Computed values

## Cs2NaFeF6 in Fm-3m, no. 225
r2SCAN+U results
net magnetization: 0.00 μB per atom

## TiCrH4 in I4_1/amd, no. 141
r2SCAN results
net magnetization: 0.00 μB per atom

## LiW2BO8 in Pc, no. 7
r2SCAN results
net magnetization: 0.00 μB per atom

## LiPO3 in I-42d
r2SCAN results
net magnetization: 0.00 μB per atom

## Bi2FeAlO6 in Pc, no. 7
r2SCAN+U results
net magnetization: 0.00 μB per atom

## Ra2TiTcO6 in Amm2, no. 38
r2SCAN+U results
net magnetization: 0.00 μB per atom

## CrPu2VO6 in P21/c
PBE+U results
net magnetization: 0.90 μB per atom

## CsKS3 in Cmc21
r2SCAN+rVV10 results
net magnetization: 0.00 μB per atom

## LuB in R-3m
PBE results
net magnetization: 0.00 μB per atom

## Eu2IrPd in Fm-3m, no. 225
r2SCAN results
net magnetization: 3.29 μB per atom

## Cs3Au3SbAs in R3m, no. 160
r2SCAN results
net magnetization: 0.00 μB per atom

## RbGaSe2 in C2/c, no. 15
r2SCAN results
net magnetization: 0.00 μB per atom